crystal	space group	case	theory	remark	result
monoclinic HfO2	P21/c	C on O's site next to interstitial H, charge 0, spin 1/2, on the O site with 3 Hf at a mean 2.08 Å, about C1 symmetry, nucleus: O with 4 Hf at 2.15 to 2.26 Å, 2.86 Å from the atom with the most spin	r²SCAN on HSE06 geometries	this charge is never the stable one; in a test radical the isotropic part was over 25% off the all-electron value	isotropic ¹⁷O hyperfine constant A_iso -15.8 MHz; b(¹⁷O) in A∥ = a + 2b -4.98 MHz
Cl atom loss from gaseous AgCl(N2) to form Ag(N2)	-	-	r²SCAN-D4//ωB97X-D3(BJ)	not checked against measurements; a ligand is only loosely held, with no true bond	bond dissociation energy D_0 3.85 eV
homogeneous gas reaction in which Ta(CH3O)5 and AlH3 swap ligands to yield TaH(CH3O)4 and AlH2(CH3O)	-	-	ωB97M-V//ωB97X-D3(BJ)	not checked against measurements	ΔH of reaction at 298 K -9.7 kJ mol⁻¹; Gibbs free energy of reaction at 100 °C and 1 bar -19.5 kJ mol⁻¹; Gibbs free energy of reaction at 200 °C and 1 bar -22.2 kJ mol⁻¹; Gibbs free energy of reaction at 300 °C and 1 bar -24.8 kJ mol⁻¹; Gibbs free energy of reaction at 400 °C and 1 bar -27.4 kJ mol⁻¹
C2H6 on clean anatase TiO2(101)	-	coverage 0.86 per nm², intact	r²SCAN+rVV10	-	adsorbate net charge from Bader analysis 0.01 e; ΔE_vac on adsorption -0.21 eV